The ligand transfer F* + B(CH3)3 → CH3* + BF(CH3)2, which hands CH3 to a top Al atom (originally bonded to 3 O and 3 F) on fluorinated α-Al₂O₃(0001) with 15.3×10¹⁴ F/cm² (surface unit cell of 1.37 nm²) was studied in r2SCAN+rVV10 (remark: a surface atom is also pulled from its site; the product has a lower form), where its length of the new C-Al bond in the product equals 1.91 Å.